Simulation summary

With r2SCAN+rVV10, we obtain for wurtzite GaN with Mg on 12.5% of the cation sites and Hf on 12.5% of the cation sites (stress-free, one quasi-random Ga36Mg6Hf6N48 cell) (remark: not checked against measurements) a cell length a of 3.256 Å and a unit-cell edge c of 5.195 Å.
With PBEsol, we obtain for Gd-doped, O-deficient anatase TiO2 (2 Gd_Ti + 1 V_O in 12 f.u.) (lowest arrangement found, stress-free, space group P1, the ideal anatase cell's axes a ≤ b) (remark: not checked against measurements; the anatase cell is partly reconstructed) an a-axis length of 3.607 Å, a lattice constant b of 3.627 Å, a cell parameter along the c axis of 10.736 Å, a unit-cell volume per formula unit (V/Z) of 34.14 Å³ and a largest deviation of α, β or γ from 90° of 12.8 °.
With r2SCAN, we obtain for wz-BeO with a cation-site Zn concentration of 50% (stress-free, one quasi-random Be24Zn24O48 cell) (remark: not checked against measurements) a cell length a of 2.975 Å and a unit-cell edge c of 4.768 Å.
Calculations on wz-Ga0.75Sc0.25N with a cation-site In concentration of 2.08% (stress-free, one quasi-random Ga35Sc12InN48 cell) with HSE06 (remark: not checked against measurements) yield a cell length a of 3.279 Å and a unit-cell edge c of 5.215 Å.
Calculations on indium-doped AlN, rocksalt phase, doping level 4.17% of cation sites (stress-free, one quasi-random Al46In2N48 cell) with r2SCAN+rVV10 (remark: not checked against measurements) yield a cell length a of 4.068 Å.
Calculations on polar o-phase (Pca21) Hf0.5Zr0.5O2 containing uncompensated O vacancies at a site concentration of 3.12% (stress-free, one quasi-random Hf16Zr16O62 cell) with PBEsol (remark: not checked against measurements) yield a cell length a of 5.238 Å, a b of 5.036 Å and a unit-cell edge c of 5.037 Å.
With LDA, we obtain for rutile-phase TiO2 containing 1 Al in place of Ti and 1 F in place of O per 8 formula units (lowest arrangement found, stress-free, space group Cm, the ideal rutile cell's axes a ≤ b) (remark: not checked against measurements) an a-axis length of 4.537 Å, a lattice constant b of 4.537 Å, a cell parameter along the c axis of 2.914 Å, a unit-cell volume per formula unit (V/Z) of 30.00 Å³ and a largest deviation of α, β or γ from 90° of 0.8 °.
With r2SCAN, we obtain for NaCl-type GaN with 12.5% Zn and 12.5% Hf substitution on the cation sublattice (stress-free, one quasi-random Ga36Zn6Hf6N48 cell) (remark: not checked against measurements) a cell length a of 4.291 Å.